Compound, Space group, Case, Functional, Result
AlAg, P63/m, -, PET-OMAD-S (machine-learned potential), energy of formation 0.0 eV per atom
SbP, R3m, "two-dimensional structure, layer count 1", r2SCAN+D3(BJ), mean distance to the nearest neighbour 2.565 Å; height between the outermost atoms 1.417 Å; lattice constant a 3.704 Å